Computed values

Mg6 S1 Te5 in P3m1, No. 156 was studied in DFT (r2SCAN), where its median energy of optical transitions equals 5.796 eV.